wurtzite ZnS in P63mc (+4.5% shear strain between [1-100] and [0001]) was studied in vdW-DF3-opt2, where its lowest optical phonon frequency at Γ (imaginary shown as negative) equals 66.95 cm^-1.

Within HSE06 hybrid DFT, Cd5STe4 in R3m (+1.6% uniaxial strain along [1-100]) is found to have a lowest optical phonon frequency at Γ (imaginary shown as negative) of 22.39 cm^-1.

Within DFT (PBEsol), HfTaMo₄ in Cmmm, #65 is found to have a lowest optical phonon frequency at Γ (imaginary shown as negative) of 140.8 cm^-1, an electron-phonon coupling parameter of 0.222 and an electron mean free path λ (300 K) of 17.29 nm.

In2AlBAs4 in Amm2 (+1.5% biaxial strain in the (001) plane) was studied in r2SCAN meta-GGA, where its lowest optical phonon frequency at Γ (imaginary shown as negative) equals 49.83 cm^-1.

AgAlSn in F-43m, #216 (on the lattice of PtAlSn) was studied in HSE06 hybrid DFT, where its lowest optical phonon frequency at Γ (imaginary shown as negative) equals 184.7 cm^-1.

Within PBEsol+D3(BJ), zinc-blende BP in F-43m (+4.5% shear strain between [110] and [001]) is found to have a lowest optical phonon frequency at Γ (imaginary shown as negative) of 805.7 cm^-1.

Within r2SCAN meta-GGA, AgCuAl₂O₄ in P-6m2, #187 is found to have a lowest optical phonon frequency at Γ (imaginary shown as negative) of 62.09 cm^-1, an isotropic average of the lattice thermal conductivity tensor at 300 K of 40.59 W m⁻¹ K⁻¹, a phonon thermal conductivity perpendicular to the c-axis at 300 K of 45.34 W m⁻¹ K⁻¹, a phonon thermal conductivity along the c-axis at 300 K of 31.08 W m⁻¹ K⁻¹ and an orientation-averaged phonon thermal conductivity at 300 K for isotopically pure material of 41.05 W m⁻¹ K⁻¹.

Within HSE06 hybrid DFT, Heusler MnCo2Si in Fm-3m (-1% biaxial strain in the (001) plane) is found to have a lowest optical phonon frequency at Γ (imaginary shown as negative) of 274.2 cm^-1.

Mg₇S₂Se₃Te₂ in R3m, #160 (-1% biaxial strain in the (0001) plane) was studied in DFT (PBEsol), where its lowest optical phonon frequency at Γ (imaginary shown as negative) equals 21.03 cm^-1.

Sc4SbTe4 in C2/m (-3% uniaxial strain along [001], other dimensions held) was studied in DFT (PBEsol), where its lowest optical phonon frequency at Γ (imaginary shown as negative) equals 62.96 cm^-1.

VTaNbIr in F-43m, #216 (on the lattice of TiTaNbIr) was studied in DFT (PBEsol), where its lowest optical phonon frequency at Γ (imaginary shown as negative) equals 140.0 cm^-1.

Sr₃TiAl₂O₉ in P-3m1, #164 (-0.5% biaxial strain in the (0001) plane) was studied in r2SCAN meta-GGA, where its lowest optical phonon frequency at Γ (imaginary shown as negative) equals 132.6 cm^-1.